r²SCAN gives V_OH defect (one H inside an O vacancy) in a-Ga-Sn-Zn-O with Ga:Sn:Zn = 1:2:4 (charge state 0, H bonded to Ga (1.59 Å) and Zn (2.04 Å), closest O 2.65 Å away from H) (remark: a learned potential made the glass) a Bader charge of H of -0.40 e.